Calculated properties

## Zn2Cd3S2Te3 (space group Cm), neutral vacancy on the S sublattice (V(S)) (next to 3 Cd and 1 Zn), 30-atom cell, μi = μi(pure element)
PBEsol results
energy of formation: 3.02 eV

## Mo3Si4 (space group I4/mmm), neutral Mo vacancy (14-fold site), 35-atom cell, Si-rich
r2SCAN results
energy of formation: 2.39 eV

## TiHf2SSe5 (space group P3m1), neutral vacancy on the Hf sublattice (V(Hf)) (next to 3 S and 3 Se), 36-atom cell, μi = μi(pure element)
vdW-DF-cx results
remark: doubtful: it includes the strain energy of another functional's geometry
energy of formation: 6.70 eV

## Ni6In2C (nickel indium carbide) (space group P4/mmm), neutral N interstitial defect (N(i)), 36-atom cell, μi = μi(pure element)
PBEsol results
remark: doubtful: the cell's symmetry or starting geometry may have kept it from a lower structure
energy of formation: 2.03 eV

## Ba2In2O5 (barium indium oxide) (space group C2/c), neutral vacancy on the Ba sublattice (V(Ba)) (site 2 of 2), 36-atom cell, μi = μi(pure element)
PBEsol+D3 results
remark: doubtful: it includes the strain energy of another functional's geometry
energy of formation: 9.16 eV

## SrTiF5 (strontium titanium fluoride) (space group C2/c), neutral Ti-on-Sr antisite (Ti(Sr)), 28-atom cell, μi = μi(pure element)
PBEsol results
energy of formation: 4.11 eV

## GaAlSe3 (gallium aluminum selenide) (space group R3c), neutral Ga-on-Al antisite (Ga(Al)), 30-atom cell, μi = μi(pure element)
PET-OMAD-S (machine-learned potential) results
energy of formation: 1.00 eV

## intermetallic CaMg6Y (space group P4/mmm), neutral Y-on-Mg antisite (Y(Mg)) (site 2 of 2), 32-atom cell, μi = μi(pure element)
r2SCAN results
energy of formation: 0.24 eV

## intermetallic Ni4AgAl5 (space group P4/mmm), neutral Ni-on-Ag antisite (Ni(Ag)), 40-atom cell, μi = μi(pure element)
HSE06 results
remark: doubtful: it includes the strain energy of another functional's geometry
energy of formation: -0.77 eV

## Y6RuI10 (yttrium ruthenium iodide) (space group P-1), neutral Ru-on-I antisite (Ru(I)) (site 2 of 5), 34-atom cell, μi = μi(pure element)
PBEsol results
energy of formation: 4.54 eV

## InGaAl4Sb6 (indium gallium aluminum antimonide) (space group Pm), neutral In-on-Sb antisite (In(Sb)) (site 6 of 6), 48-atom cell, μi = μi(pure element)
PBEsol results
remark: doubtful
energy of formation: 1.50 eV

## FrOsF6 (space group R-3), neutral Li interstitial, 24-atom cell, from the pure elements
PBEsol results
remark: doubtful
energy of formation: -2.44 eV